{"formula": "reaction RuF5* + B* → RuF4* + BF* on the Ru(0001) surface", "xc": "rev-vdW-DF2", "remark": "further bonds break past the saddle", "TS Ru···F distance (bond cleavage) [Å]": 2.05, "length of the forming F-B bond in the transition state [Å]": 2.03, "magnitude of the TS imaginary frequency with the slab atoms held fixed [1/cm]": 149, "q_Bader(ads) at the TS [e]": -1.24, "zero-point energy correction to the forward activation energy [eV]": -0.02}